Calculated properties

Compound, Case, Functional, Remark, Zn 1s XPS binding energy shift (initial-state approximation) referenced to the mean of all Zn sites in the defect-free film [eV], "Zn 1s binding energy shift in the initial-state approximation, relative to the same atom without the defect [eV]"
"amorphous multicomponent oxide with In, Ga and Zn cations in a mole ratio of 1:1:2", "Zn atom (bonded to 5 O; 3.37 Å from the defect) at an O vacancy (charge +2; the missing O was bonded to 2 In, 1 Ga and 1 Zn; nearest metals In at 2.3 Å, Zn at 2.5 Å, Ga at 2.8 Å, In at 2.8 Å and Ga at 3.0 Å)", DFT-r2SCAN, "not checked against measurements; a learned potential made the glass; without the cell's charged background, about 0.2 eV higher per unit of positive charge; with the core hole its sign may differ", -0.20, -0.08
amorphous Ga-Zn oxide (Ga:Zn = 1:1), "Zn atom (bonded to 4 O; 3.51 Å from the defect) at an O vacancy with one H 2.8 Å away (charge -1; as H on metal; the missing O was bonded to 2 Ga and 1 Zn; the metals nearest to the vacant site are Ga at 1.5 Å, Zn at 1.9 Å, Ga at 2.1 Å, Zn at 3.3 Å and Ga at 3.4 Å)", DFT-r2SCAN, "not checked against measurements; a learned potential made the glass; metals trap two of the electrons; without the cell's charged background, about 0.2 eV higher per unit of positive charge; with the core hole its sign may differ", -0.21, -0.03
InGaZnO4 with an amorphous structure, "Zn atom (bonded to 4 O; 3.84 Å from the defect) at an O vacancy (charge +2; the missing O was bonded to 1 In, 1 Ga and 2 Zn; nearest metals Zn at 2.2 Å, Zn at 2.4 Å, Ga at 2.5 Å, In at 2.6 Å and Ga at 3.5 Å)", DFT-r2SCAN, "not checked against measurements; a learned potential made the glass; without the cell's charged background, about 0.2 eV higher per unit of positive charge; with the core hole its sign may differ", 0.05, 0.01
amorphous InZnO_x (In/Zn = 1/5), "Zn atom (bonded to 4 O; 2.18 Å from the defect) at an O vacancy (charge 0; the missing O was bonded to 4 Zn; nearest metals Zn at 1.6 Å, Zn at 1.8 Å, Zn at 1.8 Å, Zn at 2.2 Å and Zn at 2.7 Å)", DFT-r2SCAN, not checked against measurements; a learned potential made the glass; it may ionize in a larger cell; with the core hole its sign may differ, 0.35, 0.23
amorphous GaZnO_x (Ga/Zn = 2/1), "Zn atom (bonded to 4 O; 3.50 Å from the defect) at an O vacancy holding one H (charge -1; as H on metal; the missing O was bonded to 2 Ga and 2 Zn; nearest metals Ga at 1.6 Å, Ga at 2.1 Å, Zn at 2.4 Å, Zn at 3.3 Å and Zn at 3.4 Å)", DFT-r2SCAN, "not checked against measurements; a learned potential made the glass; metals trap two of the electrons; includes a lasting rearrangement of the glass; without the cell's charged background, about 0.2 eV higher per unit of positive charge; with the core hole its sign may differ", 0.06, -0.34
amorphous InZnO_x (In/Zn = 1/2), "Zn atom (neighbours O at 1.94, 1.96 and 2.03 Å; H at 1.66 Å; nearest metal Zn at 2.95 Å; 1.66 Å from the defect) at an O vacancy holding one H (charge +1; as H on metal; the missing O was bonded to 4 Zn; nearest metals Zn at 1.8 Å, Zn at 1.8 Å, Zn at 2.0 Å, Zn at 2.4 Å and Zn at 3.1 Å)", DFT-r2SCAN, "not checked against measurements; a learned potential made the glass; without the cell's charged background, about 0.2 eV higher per unit of positive charge; with the core hole its sign may differ", 0.69, 0.77
amorphous GaZnO_x (Ga/Zn = 1/5), "Zn atom (bonded to 4 O; 3.57 Å from the defect) at an O vacancy (charge 0; the missing O was bonded to 1 Ga and 2 Zn; nearest metals Ga at 1.5 Å, Zn at 1.5 Å, Zn at 2.2 Å, Zn at 3.2 Å and Zn at 3.6 Å)", DFT-r2SCAN, not checked against measurements; a learned potential made the glass; with the core hole its sign may differ, 0.38, 0.05
"amorphous multicomponent oxide with In, Ga and Zn cations in a mole ratio of 5:1:6", "Zn atom (bonded to 5 O; 3.97 Å from the defect) at interstitial H (charge +1; as a hydroxyl; nearest metals Zn at 2.5 Å, Zn at 2.5 Å, Zn at 2.5 Å, Zn at 2.6 Å and Zn at 2.8 Å)", DFT-r2SCAN, "not checked against measurements; a learned potential made the glass; includes a lasting rearrangement of the glass; without the cell's charged background, about 0.2 eV higher per unit of positive charge; with the core hole its sign may differ", 0.14, 0.07
"amorphous multicomponent oxide with In, Ga and Zn cations in a mole ratio of 5:1:3", "Zn atom (bonded to 5 O; 3.63 Å from the defect) at an O vacancy (charge 0; the missing O was bonded to 1 In, 1 Ga and 1 Zn; nearest metals Ga at 1.4 Å, Zn at 1.6 Å, In at 2.1 Å, Zn at 3.3 Å and Zn at 3.4 Å)", DFT-r2SCAN, not checked against measurements; a learned potential made the glass; with the core hole its sign may differ, -0.18, 0.04
amorphous InZnO_x (In/Zn = 1/3), "Zn atom (bonded to 4 O; 3.42 Å from the defect) at interstitial H (charge -1; as a hydroxyl; nearest metals Zn at 2.4 Å, Zn at 2.7 Å, Zn at 2.7 Å, In at 2.8 Å and In at 2.9 Å)", DFT-r2SCAN, "not checked against measurements; a learned potential made the glass; it may ionize in a larger cell; metals trap two of the electrons, and in HSE06 such forms are almost never as stable as charge +1; includes a lasting rearrangement of the glass; without the cell's charged background, about 0.2 eV higher per unit of positive charge; with the core hole its sign may differ", 0.24, -0.01
"amorphous multicomponent oxide with In, Ga and Zn cations in a mole ratio of 2:1:1", "Zn atom (bonded to 4 O; 3.49 Å from the defect) at an O vacancy holding one H (charge -1; as H on metal; the missing O was bonded to 1 In and 2 Ga; nearest metals Ga at 1.9 Å, Ga at 2.0 Å, In at 2.3 Å, In at 3.0 Å and Zn at 3.5 Å)", DFT-r2SCAN, "not checked against measurements; a learned potential made the glass; it may ionize in a larger cell; metals trap two of the electrons, and in HSE06 such forms are almost never as stable as charge +1; without the cell's charged background, about 0.2 eV higher per unit of positive charge; with the core hole its sign may differ", 0.02, -0.30
"amorphous multicomponent oxide with In, Ga and Zn cations in a mole ratio of 3:1:2", "Zn atom (bonded to 4 O and 1 H; to 4 O without the defect; 1.99 Å from the defect) at an O vacancy with one H 2.8 Å away (charge -1; as H on metal; the missing O was bonded to 1 In, 1 Ga and 2 Zn; the metals nearest to the vacant site are Ga at 1.5 Å, In at 1.8 Å, Zn at 2.7 Å, Zn at 2.9 Å and Zn at 3.0 Å)", DFT-r2SCAN, "not checked against measurements; a learned potential made the glass; it may ionize in a larger cell; metals trap two of the electrons, and in HSE06 such forms are almost never as stable as charge +1; without the cell's charged background, about 0.2 eV higher per unit of positive charge; with the core hole its sign may differ", -0.01, -0.09